At the r2SCAN with spin–orbit coupling level, electron transport in Sm$_{2}$O$_{2}$Se [P$\bar{3}$m1] shows a Seebeck coefficient S at T = 300 K and doping concentration 1e+18 cm⁻³ of -490 μV K⁻¹, a Seebeck coefficient S at T = 300 K and doping concentration 1e+19 cm⁻³ of -295 μV K⁻¹, a Seebeck coefficient S at T = 300 K and doping concentration 1e+20 cm⁻³ of -121 μV K⁻¹ and a Seebeck coefficient S at T = 300 K and doping concentration 1e+21 cm⁻³ of -31 μV K⁻¹.
According to r2SCAN with spin–orbit coupling, holes in SbS2 [C2/m] (remark: The undoped crystal's own electrons and holes change the coefficient by 10 μV/K or more up to 10¹⁹ per cm³ at 900 K, and the second set's often at heavier doping and lower temperature too. Those values hang on the gap, and on giving electrons and holes the same relaxation time. r2SCAN usually makes a gap too narrow. HSE06 gives these bands a gap of 1.34 eV) has a Seebeck coefficient S at T = 300 K and doping concentration 1e+18 cm⁻³ of 582 μV K⁻¹, a Seebeck coefficient S at T = 300 K and doping concentration 1e+19 cm⁻³ of 389 μV K⁻¹, a Seebeck coefficient S at T = 300 K and doping concentration 1e+20 cm⁻³ of 225 μV K⁻¹ and a Seebeck coefficient S at T = 300 K and doping concentration 1e+21 cm⁻³ of 99 μV K⁻¹.
At the HSE06 with spin–orbit coupling level, positive charge carriers (holes) in LaPdSbO$_{6}$ [P$\bar{3}$1c] (remark: The holes are so heavy that they may hop rather than move in bands, which the calculation assumes) shows a Seebeck coefficient S at T = 300 K and doping concentration 1e+18 cm⁻³ of 782 μV K⁻¹, a Seebeck coefficient S at T = 300 K and doping concentration 1e+19 cm⁻³ of 584 μV K⁻¹, a Seebeck coefficient S at T = 300 K and doping concentration 1e+20 cm⁻³ of 387 μV K⁻¹ and a Seebeck coefficient S at T = 300 K and doping concentration 1e+21 cm⁻³ of 197 μV K⁻¹.
At the HSE06 with spin–orbit coupling level, electron transport in Y$_{3}$TaO$_{7}$ [Cmcm] shows a Seebeck coefficient S at T = 300 K and doping concentration 1e+18 cm⁻³ of -618 μV K⁻¹, a Seebeck coefficient S at T = 300 K and doping concentration 1e+19 cm⁻³ of -421 μV K⁻¹, a Seebeck coefficient S at T = 300 K and doping concentration 1e+20 cm⁻³ of -238 μV K⁻¹ and a Seebeck coefficient S at T = 300 K and doping concentration 1e+21 cm⁻³ of -84 μV K⁻¹.
At the HSE06 with spin–orbit coupling level, holes in GaAlP2 [P-4m2] shows a Seebeck coefficient S at T = 300 K and doping concentration 1e+18 cm⁻³ of 544 μV K⁻¹, a Seebeck coefficient S at T = 300 K and doping concentration 1e+19 cm⁻³ of 349 μV K⁻¹, a Seebeck coefficient S at T = 300 K and doping concentration 1e+20 cm⁻³ of 175 μV K⁻¹ and a Seebeck coefficient S at T = 300 K and doping concentration 1e+21 cm⁻³ of 52 μV K⁻¹.
At the r2SCAN with spin–orbit coupling level, positive charge carriers (holes) in sulvanite-type copper vanadium selenide (remark: The undoped crystal's own electrons and holes change the coefficient by 10 μV/K or more up to 10¹⁸ per cm³ at 900 K, and the second set's often at heavier doping and lower temperature too. Those values hang on the gap, and on giving electrons and holes the same relaxation time. r2SCAN usually makes a gap too narrow. HSE06 gives these bands a gap of 1.69 eV) shows a Seebeck coefficient S at T = 300 K and doping concentration 1e+18 cm⁻³ of 552 μV K⁻¹, a Seebeck coefficient S at T = 300 K and doping concentration 1e+19 cm⁻³ of 356 μV K⁻¹, a Seebeck coefficient S at T = 300 K and doping concentration 1e+20 cm⁻³ of 181 μV K⁻¹ and a Seebeck coefficient S at T = 300 K and doping concentration 1e+21 cm⁻³ of 65 μV K⁻¹.
According to r2SCAN with spin–orbit coupling, electron transport in Sr$_{2}$Ca$_{2}$BiSbO [I4mm] (remark: The undoped crystal's own electrons and holes change the coefficient by 10 μV/K or more up to 10¹⁸ per cm³ at 900 K, and the second set's often at heavier doping and lower temperature too. Those values hang on the gap, and on giving electrons and holes the same relaxation time. r2SCAN usually makes a gap too narrow. HSE06 gives these bands a gap of 0.90 eV) has a Seebeck coefficient S at T = 300 K and doping concentration 1e+18 cm⁻³ of -329 μV K⁻¹, a Seebeck coefficient S at T = 300 K and doping concentration 1e+19 cm⁻³ of -149 μV K⁻¹ and a Seebeck coefficient S at T = 300 K and doping concentration 1e+20 cm⁻³ of -44 μV K⁻¹.
At the HSE06 with spin–orbit coupling level, positive charge carriers (holes) in LuCuO$_{2}$ [P6$_{3}$/mmc] shows a Seebeck coefficient S at T = 300 K and doping concentration 1e+18 cm⁻³ of 774 μV K⁻¹, a Seebeck coefficient S at T = 300 K and doping concentration 1e+19 cm⁻³ of 576 μV K⁻¹, a Seebeck coefficient S at T = 300 K and doping concentration 1e+20 cm⁻³ of 378 μV K⁻¹ and a Seebeck coefficient S at T = 300 K and doping concentration 1e+21 cm⁻³ of 183 μV K⁻¹.
At the r2SCAN with spin–orbit coupling level, positive charge carriers (holes) in NaSr$_{3}$TaO$_{6}$ [R$\bar{3}$c] shows a Seebeck coefficient S at T = 300 K and doping concentration 1e+18 cm⁻³ of 740 μV K⁻¹, a Seebeck coefficient S at T = 300 K and doping concentration 1e+19 cm⁻³ of 542 μV K⁻¹, a Seebeck coefficient S at T = 300 K and doping concentration 1e+20 cm⁻³ of 344 μV K⁻¹ and a Seebeck coefficient S at T = 300 K and doping concentration 1e+21 cm⁻³ of 154 μV K⁻¹.
According to r2SCAN with spin–orbit coupling, electron transport in Sr$_{2}$TaN$_{3}$ [C2/c] has a Seebeck coefficient S at T = 300 K and doping concentration 1e+18 cm⁻³ of -660 μV K⁻¹, a Seebeck coefficient S at T = 300 K and doping concentration 1e+19 cm⁻³ of -462 μV K⁻¹, a Seebeck coefficient S at T = 300 K and doping concentration 1e+20 cm⁻³ of -269 μV K⁻¹ and a Seebeck coefficient S at T = 300 K and doping concentration 1e+21 cm⁻³ of -96 μV K⁻¹.
According to HSE06 with spin–orbit coupling, positive charge carriers (holes) in strontium thiocyanate (Sr(SCN)$_{2}$) [C2/c] has a Seebeck coefficient S at T = 300 K and doping concentration 1e+18 cm⁻³ of 663 μV K⁻¹, a Seebeck coefficient S at T = 300 K and doping concentration 1e+19 cm⁻³ of 465 μV K⁻¹, a Seebeck coefficient S at T = 300 K and doping concentration 1e+20 cm⁻³ of 268 μV K⁻¹ and a Seebeck coefficient S at T = 300 K and doping concentration 1e+21 cm⁻³ of 89 μV K⁻¹.
At the r2SCAN with spin–orbit coupling level, electron transport in ordered Sr$_{3}$Sb$_{0.5}$P$_{1.5}$ [P2$_{1}$/m] (remark: The undoped crystal's own electrons and holes change the coefficient by 10 μV/K or more up to 10¹⁸ per cm³ at 900 K, and the second set's often at heavier doping and lower temperature too. Those values hang on the gap, and on giving electrons and holes the same relaxation time. r2SCAN usually makes a gap too narrow. HSE06 gives these bands a gap of 1.28 eV) shows a Seebeck coefficient S at T = 300 K and doping concentration 1e+18 cm⁻³ of -442 μV K⁻¹, a Seebeck coefficient S at T = 300 K and doping concentration 1e+19 cm⁻³ of -272 μV K⁻¹, a Seebeck coefficient S at T = 300 K and doping concentration 1e+20 cm⁻³ of -176 μV K⁻¹ and a Seebeck coefficient S at T = 300 K and doping concentration 1e+21 cm⁻³ of -68 μV K⁻¹.
According to HSE06 with spin–orbit coupling, electron transport in Ba$_{4}$Bi$_{2}$O [I4/mmm] has a Seebeck coefficient S at T = 300 K and doping concentration 1e+18 cm⁻³ of -302 μV K⁻¹, a Seebeck coefficient S at T = 300 K and doping concentration 1e+19 cm⁻³ of -131 μV K⁻¹ and a Seebeck coefficient S at T = 300 K and doping concentration 1e+20 cm⁻³ of -43 μV K⁻¹.
At the HSE06 with spin–orbit coupling level, positive charge carriers (holes) in rock-salt tin monosulfide shows a Seebeck coefficient S at T = 300 K and doping concentration 1e+18 cm⁻³ of 72 μV K⁻¹, a Seebeck coefficient S at T = 300 K and doping concentration 1e+19 cm⁻³ of 217 μV K⁻¹, a Seebeck coefficient S at T = 300 K and doping concentration 1e+20 cm⁻³ of 64 μV K⁻¹ and a Seebeck coefficient S at T = 300 K and doping concentration 1e+21 cm⁻³ of 28 μV K⁻¹.
According to r2SCAN with spin–orbit coupling, electrons in BaSrPdO3 [C2/m] (remark: The undoped crystal's own electrons and holes change the coefficient by 10 μV/K or more up to 10¹⁹ per cm³ at 600 K and up to 10¹⁹ at 900 K, and the second set's often at heavier doping and lower temperature too. Those values hang on the gap, and on giving electrons and holes the same relaxation time. r2SCAN usually makes a gap too narrow. HSE06 gives these bands a gap of 2.01 eV) has a Seebeck coefficient S at T = 300 K and doping concentration 1e+18 cm⁻³ of -595 μV K⁻¹, a Seebeck coefficient S at T = 300 K and doping concentration 1e+19 cm⁻³ of -398 μV K⁻¹, a Seebeck coefficient S at T = 300 K and doping concentration 1e+20 cm⁻³ of -209 μV K⁻¹ and a Seebeck coefficient S at T = 300 K and doping concentration 1e+21 cm⁻³ of -43 μV K⁻¹.
According to HSE06 with spin–orbit coupling, electron transport in AgScSe$_{2}$ [P$\bar{3}$m1] has a Seebeck coefficient S at T = 300 K and doping concentration 1e+18 cm⁻³ of -555 μV K⁻¹, a Seebeck coefficient S at T = 300 K and doping concentration 1e+19 cm⁻³ of -358 μV K⁻¹, a Seebeck coefficient S at T = 300 K and doping concentration 1e+20 cm⁻³ of -176 μV K⁻¹ and a Seebeck coefficient S at T = 300 K and doping concentration 1e+21 cm⁻³ of -59 μV K⁻¹.